DFT results

[r2SCAN] Mg₃Cd₂Zn₃Se₈ (space group No. 6), Hg on the Zn site (site 2 of 3), sublattice concentration 1/6: energy of substitution = 1.1 eV
[PBEsol] In₄GaAlAs₆ (space group No. 21), Pb on the In site (site 1 of 2), sublattice concentration 1/8 (remark: doubtful: it relaxed to a cell whose proportions differ from the given one's by over 8%): energy of substitution = 1.1 eV
[r2SCAN] Au₇Zn (space group No. 225), Ga on the Zn site, sublattice concentration 1/4: energy of substitution = 0.3 eV
[BEEF-vdW] BaAuZn₂Ge (space group No. 107), Ag on the Au site, sublattice concentration 1/5: energy of substitution = 0.8 eV
[SevenNet-0 (machine-learned potential)] TaCo3 (space group P63/mmc), Ni substituting for Co, 1 in 18: energy of substitution = -0.2 eV
[BEEF-vdW] tantalum disulphide (TaS₂) (space group No. 166), Sb on the Ta site, sublattice concentration 1/8: energy of substitution = 3.3 eV
[MACE-MPA-0 (machine-learned potential)] chalcopyrite CdSnAs2 (space group I-42d), Cu substituting for Sn, 1 in 8: energy of substitution = 0.8 eV
[HSE06] paraelectric barium aluminum oxide, H on the O site (5-fold site), sublattice concentration 1/24: energy of substitution = 6.5 eV
[HSE06] ordered Sc₀.₇₅In₀.₂₅N (space group No. 59), Mn on the Sc site (site 2 of 3), sublattice concentration 1/12: energy of substitution = 4.1 eV
[r2SCAN] CdSiAs2 (space group P-4m2), In substituting for Si, 1 in 8: energy of substitution = -0.7 eV
[LDA] CaPd₆Bi (space group No. 123), Sr on the Ca site, sublattice concentration 1/4 (remark: doubtful: it includes the strain energy of another functional's geometry): energy of substitution = 0.8 eV
[r2SCAN] InSbO3, Hg substituting for In in a sheet, 1 in 6: energy of substitution = 5.1 eV
[SOGGA] kesterite copper zinc tin selenide, Re on the Cu site (site 1 of 2), sublattice concentration 1/10 (remark: doubtful: it includes the strain energy of another functional's geometry): energy of substitution = 3.3 eV
[HSE06] fluorite-type PtIn₂, Ru on the Pt site, sublattice concentration 1/8 (remark: doubtful): energy of substitution = 2.0 eV
[HSE06] ThOPo (space group No. 129), Bi on the Po site, sublattice concentration 1/8 (remark: doubtful: it includes the strain energy of another functional's geometry): energy of substitution = 2.4 eV
[PET-MAD-S 1.6 (machine-learned potential)] BaIrGa₆ (space group No. 123), K on the Ba site, sublattice concentration 1/4: energy of substitution = 1.8 eV
[r2SCAN] Sr₃Zn₂Sn₂ (space group No. 12), Y on the Sr site (12-fold site), sublattice concentration 1/15: energy of substitution = 0.1 eV
[vdW-DF] Ge7S2Te5 (space group Cm), As substituting for Te (site 3 of 5), 1 in 15 (remark: doubtful: it includes the strain energy of another functional's geometry): energy of substitution = 0.8 eV
[PBEsol] Ca₂Au₃Bi (space group No. 191), Mg on the Ca site (next to 12 Au and 2 Ca), sublattice concentration 1/12: energy of substitution = 1.5 eV
[SOGGA] Pb₄SnSSe₄ (space group No. 160), P on the S site, sublattice concentration 1/4 (remark: doubtful: it includes the strain energy of another functional's geometry): energy of substitution = 1.3 eV
[r2SCAN] PtAgO₂ (space group No. 10), Cd on the Ag site (site 2 of 2), sublattice concentration 1/6: energy of substitution = -0.5 eV
[PBEsol] HfNb3V2N6 (space group P3m1), Pb substituting for Hf, 1 in 4: energy of substitution = 6.8 eV
[HSE06] HfMn₄In (space group No. 216), Zr on the Hf site, sublattice concentration 1/4: energy of substitution = -0.3 eV
[HSE06] La₂Cu₂O₅ (space group No. 55), As on the Cu site, sublattice concentration 1/8 (remark: doubtful: the cells may differ in a second way, such as a distortion that only some of them made, so their differences needn't come from the stated change): energy of substitution = -2.0 eV
[PBEsol] Pb2SSe (space group Pmmm), Sb substituting for Se (site 2 of 2), 1 in 6: energy of substitution = 1.8 eV
[r2SCAN+SOC] ZrSn3S4Se4 (space group C2/m), Br substituting for S (next to 2 Sn and 1 Zr), 1 in 8 (remark: doubtful: it includes the strain energy of another functional's geometry): energy of substitution = -0.5 eV
[r2SCAN] Pd13Ag3 (space group Amm2), Cu substituting for Pd (site 5 of 7), 1 in 26: energy of substitution = -0.1 eV
[r2SCAN] Ga₇AlN₆P₂ (space group No. 8), S on the P site (next to 1 Al and 3 Ga), sublattice concentration 1/4: energy of substitution = 0.0 eV
[vdW-DF] ordered Hf₀.₅Zr₀.₅Cr₂ (space group No. 216), vanadium on the Cr site, sublattice concentration 1/16 (remark: doubtful: it includes the strain energy of another functional's geometry): energy of substitution = 0.0 eV
[AM05] B₄PAs₂Sb (space group No. 25), S on the P site, sublattice concentration 1/8 (remark: doubtful: it includes the strain energy of another functional's geometry): energy of substitution = 2.0 eV
[r2SCAN] CdHg₆SeTe₆ (space group No. 44), Ga on the Hg site (site 1 of 3), sublattice concentration 1/12 (remark: doubtful): energy of substitution = 0.1 eV
[r2SCAN+rVV10] CsCl-type PdIn, Mn on the In site, sublattice concentration 1/16 (remark: doubtful): energy of substitution = 0.0 eV